Simulation summary

With r²SCAN, we obtain for Ca2EuSbO6 in No. 7 an average volume per atom of 13.3 Å³/atom. Calculations on Cs2TeS4 in No. 12 with r2SCAN+rVV10 yield a conduction-band effective mass at 8° from the c axis of 0.42 m0, an effective mass of electrons at an angle of 8° to the normal of the (100) plane of 0.84 m0 and a conduction-band effective mass along b of 1.3 m0. With r²SCAN, we obtain for SrPt2Ga5 in No. 71 an average net Bader charge per Sr atom of 1.42 e, an average net Bader charge per Pt atom of -1.46 e and an average net Bader charge per Ga atom of 0.30 e. Calculations on CaIrPdSn2 in No. 129 with r²SCAN yield a Bader volume averaged over Ca sites of 14.9 Å3, a Bader volume averaged over Ir sites of 28.8 Å3, a Bader volume averaged over Pd sites of 23.3 Å3 and a Bader volume averaged over Sn sites of 21.7 Å3. Calculations on Sc2NiIrGa4 in No. 38 with r²SCAN yield an interband contribution to ε2 at 3 eV of 14 and an interband contribution to ε2 at 5 eV of 9.4. Calculations on Hf2Zr3NbN6 in No. 12 with r²SCAN yield an interband contribution to ε2 at 3 eV of 2.2 and an interband contribution to ε2 at 5 eV of 3.6. Calculations on TiMo2Cr2 in Cmcm with r²SCAN yield an average volume per atom of 14.2 Å³/atom. With HSE06, we obtain for Hf2TiNi2Pt2As4 in Pm a theoretical bandgap of 0.00 eV.